According to PBEsol, BeZnTe2 (Pm) (Pm order with 50% unlike pairs) has a calculated energy gap of 1.77 eV.